the gas-phase reaction SiH3Me + NH3 → SiH3(NH2) + CH4 | CCSD(T)//PBE0-D3(BJ) | reaction enthalpy ΔHr at T = 298 K: -48.1 kJ mol⁻¹
gas-phase reaction Ir(CH2CHCH2)(CO)3 → Ir(CO)3 + CH2CHCH2 | RPBE//PBE0-D3(BJ) (remark: not checked against measurements) | reaction enthalpy ΔrH at T = 298 K: 197.2 kJ mol⁻¹